- NiZnTe2 [R3m, #160]: MACE-MPA-0 (machine-learned potential) formation enthalpy -0.23 eV/atom